Calculated properties

Hf6RhBi2 in P-62m was studied in DFT (r2SCAN), where its V_zz(Rh) equals 17.4 ×10²¹ V/m², its η of the EFG at Rh equals 0.00, its V_zz(Bi) equals -4.98 ×10²¹ V/m², its η of the EFG at Bi equals 0.00, its Bi NQCC (absolute value) equals 50.8 MHz and its highest pure quadrupole resonance frequency of bismuth equals 8.47 MHz.
Within DFT (r2SCAN), Cu3PSe3S in Cm is found to have a V_zz(P) of 0.70 ×10²¹ V/m², a η of the EFG at P of 0.40, a V_zz(S) of 17.6 ×10²¹ V/m², a η of the EFG at S of 0.06, a S NQCC (absolute value) of 29.5 MHz and a highest pure quadrupole resonance frequency of sulfur of 14.8 MHz.